According to r2SCAN meta-GGA, an O atom (neighbours Ga at 1.80 Å (which has 4 O), Ga at 1.92 Å (4 O), In at 2.24 Å (4 O); 1.96 Å from the defect) at an O vacancy (charge +1; the missing O was bonded to 1 In and 2 Ga; nearest metals In at 1.7 Å, Ga at 1.8 Å, Ga at 2.3 Å, Ga at 3.2 Å and Ga at 3.6 Å) in a-InGaZnO₄ at a low density of 4.75 g/cm³ (remark: a learned potential made the glass; this form is never the stable one in HSE06) has a s-projected atomic spin population (PAW sphere) of 0.006 electrons and a np↑ − np↓ within the atomic PAW sphere of 0.040 electrons.